Calculated properties

compound & space group & case & method & remark & result \\
\hline
low quartz (SiO2) & - & S at the O position neighboring an interstitial Na atom, in its lowest form at each charge & HSE & the supercell may bias an open shell's anisotropy; it may have changed its form; not checked against measurements & formation energy at -2% (001) biaxial strain relative to the unstrained crystal, q = 0 342 meV \\
AlN(10-10), with one F on each top Al and one H on each top N & - & etch step *AlF + *N + HF(g) + H2O(g) → *AlF-F + *N-H + H2O(g), where F is shared with Al (HF splitting its H-F bond over AlF and N, with H2O as the proton's relay), 0.93 nm² cell & rev-vdW-DF2//r²SCAN+rVV10 & not checked against measurements; a better way to the gas may need less & overall barrier height (greatest energy of any state above any preceding one, desorption steps included) 2.64 eV \\
gas-phase dissociative ionization e⁻ + Pt(MeCp)Me → PtMe + MeCp⁺ + 2 e⁻ & - & - & CCSD(T)//ωB97X-D3(BJ) & not checked against measurements; a ground state's spin is unsure & reaction threshold energy from thermochemistry at 0 K 10.74 eV \\
Ru(DMPD)2/O3 thermal ALD process for Ru on Ru(10-11) & - & doses: 10 Pa for 2 s then 100 Pa for 10 s, with 5 s purges, dmpd: 2,4-dimethylpentadienyl & a mean-field microkinetic model on rev-vdW-DF2 (worse than guessing on published processes) & this model missed its lab check; the model has no sink for the precursor's carbon, so any that stays limits growth; saturation is unsure, as dense layers rebuild the surface; rests on which adsorbates are assumed to crowd each other; the precursor may go on decomposing, so the real window may end far lower; the film may be impure & ALD window start temperature (temperature scan 50 to 400 °C) 175 °C \\
alpha-GeSe & Pnma & Au on Ge's site, with the pure elements as reservoirs & r²SCAN+rVV10 with HSE06 band edges & not checked against measurements & ΔH_f (E_F = E_VBM + E_g/2) 0.85 eV; q minimizing the formation energy E_f(q) at E_F = E_g/2 above the VBM -1 e \\
reaction Co(acac)2* → Co(CH3C(O)CHC(CH2)O)(acac)* + H* on Si-terminated CoSi2(111) precovered with 16.1 Si per nm² & - & 1.49 nm² cell, acac: acetylacetonate & r²SCAN+rVV10//rev-vdW-DF2 & the same calculation in rev-vdW-DF2 missed its lab check on clean surfaces' barriers; may be bound too weakly, as this method favours another spin & energy barrier for the surface reaction from the adsorbed initial state 1.02 eV; transition-state energy relative to the gas-phase reactant -0.89 eV; E_TS(covered) − E_TS(clean), both relative to the gas phase 0.60 eV \\
rearranged model of amorphous Al2O3 with OH termination in which chlorine replaces 3.6 OH groups per square nanometer & - & 1.11 nm² cell & r²SCAN+rVV10 & a rebuilt layer, which a real surface needn't reach; from a provisional projection; one patch of a glass that a learned potential made & mean Cl-Al ICOHP for added Cl bonded to 1 Al -7.23 eV \\
ligand exchange [Ru(OH)4(H2O)2] + C2H8O7P2 → [Ru(C2H5O7P2)(OH)(H2O)2] + 3 H2O in water & - & ligand, in any protonation state: 1-hydroxyethane-1,1-diphosphonate & r²SCAN-D4/SMD//B3LYP-D4 with 12 explicit outer waters & not checked against measurements, and ωB97M-V/SMD's mean absolute error on binding constants is 2.5 log units & logarithmic equilibrium constant log K at 25 °C 8.0 \\
monoclinic HfO2 & - & Ba at the Hf position neighboring an interstitial Cu atom, charge 0, spin 1/2, about C1 symmetry, nucleus: Cu with 4 O at 1.90 to 1.93 Å and 2 Hf at 2.55 to 2.56 Å, part of the defect and with the most spin & PBEsol on HSE06 geometries & transition-metal guests' couplings missed their lab check; the orbital term is left out, and may be large & axial hyperfine parameter b of copper-63 (A∥ = a_iso + 2b) -199 MHz \\
cluster of 2 Pt atoms on Si(111) with each top Si atom bonded to one CH3 & - & - & r²SCAN+rVV10 & this method missed its lab check; reactions weren't searched for, so a lower one may exist & energy of the configuration with broken surface bonds relative to the lowest-energy intact one -4.51 eV \\
OH-terminated m-ZrO2(-111) (4.5 bridging OH nm⁻²) & - & C atom (bonded to 3 H and C; C-C 1.53 Å) of intact adsorbed AlEt3, coverage 0.75 per nm² & r²SCAN ΔSCF on r²SCAN+rVV10 geometries & not checked against measurements; a bond of the surface opens & C 1s chemical shift ΔE_b against C with 3 H and one C as neighbours in a free triethylaluminium (TEAl) molecule -1.07 eV; initial-state contribution to the C 1s core-level shift relative to C bonded to 3 H and C in gaseous AlEt3 0.12 eV; final-state component of the C 1s core-level shift (CLS) vs. C bonded to 3 H and C in gas-phase triethylaluminum -1.19 eV \\
HfO2/nitrided SiO2 bilayer on a (001)-oriented silicon substrate & - & Hf atom (bonded to 5 O at 1.89 to 2.25 Å; 3.3 Å into the amorphous HfO2 from the SiO2/HfO2 interface nearest the channel's lower face) in a stack & HSE06 ΔSCF & atoms' shifts narrowly missed their lab check; one small model of the interface; a final state kept from drawing electrons into an empty level; the frozen core made Hf's shifts 21% too large in test molecules & Hf 4f binding energy shift relative to the average inside the amorphous HfO2 0.24 eV \\
surface reaction WBr5* + B* ⟶ WBr4* + BBr* on the W(110) slab & - & - & harmonic transition-state theory on rev-vdW-DF2 & this method missed its lab check on barriers; close to its periodic image, so may depend on the cell's size; the path's real top is probably higher; only an estimate, as no saddle converged; further bonds break past the saddle & log10 of the forward rate constant in s⁻¹ at 200 °C, per site at unit coverages 8.5; log10 of the forward rate constant in s⁻¹ at 300 °C, per site at unit coverages 9.3; log10 of the forward rate constant in s⁻¹ at 400 °C, per site at unit coverages 9.8; log10 of the backward rate constant in site⁻¹ s⁻¹ at 300 °C and unit coverages 5.4 \\
reaction Ir(C2H4)2Cp(g) + 11/8 O2(g) → Ir(s) + 3/4 CpH(g) + 2 C2H4(g) + 5/4 CO2(g) + 1/4 H2O(g) & - & - & r²SCAN+rVV10//rev-vdW-DF2 & this method missed its lab check, putting depositions too far uphill & reaction energy (electronic) -5.56 eV; Δ_rG at 200 °C, p_i = 1 bar for every gas -7.02 eV; Δ_rG at 300 °C, p_i = 1 bar for every gas -7.31 eV; Δ_rG at 400 °C, p_i = 1 bar for every gas -7.59 eV \\
the aqueous oxidation of the Ge-Ge bond of Ge(OH)2F-GeH3 (a cluster model of germanium) by H2O2 & - & 3 further explicit waters, etchant at 1 mol/L, multistep oxidation & ωB97M-V/C-PCM//B3LYP-D4 & this method missed its lab check; ωB97M-V's barriers for Ge and SiGe are far above those from measured etch rates & maximum Gibbs energy rise from the reactants or any minimum to a later transition state at 25 °C 105.1 kJ/mol; base-10 logarithm of the per-bond Eyring rate in s⁻¹ at 25 °C and an etchant concentration of 1 mol L⁻¹ -5.6 \\
amorphous ternary oxide containing indium and zinc in a mole ratio of 1 to 3 & - & O atom (bonded to 1 In and 3 Zn; 2.51 Å from the defect) at an O vacancy with one H 2.1 Å away (charge -1; as H on metal; the missing O was bonded to 2 In and 2 Zn; the metals nearest to the vacant site are Zn at 1.7 Å, In at 2.0 Å, Zn at 2.3 Å, In at 2.6 Å and Zn at 2.6 Å) & HSE06 on r²SCAN geometries & such values missed their lab check; a learned potential made the glass; it may ionize in a larger cell; metals trap two of the electrons, and in HSE06 such forms are almost never as stable as charge +1; the sign means little, as η is near 1 & ¹⁷O quadrupolar coupling constant C_Q -2.99 MHz \\